HfZrO4 [C2/m] by GGA-PBEsol => lowest zone-centre optic mode frequency (negative when imaginary) 69.65 cm^-1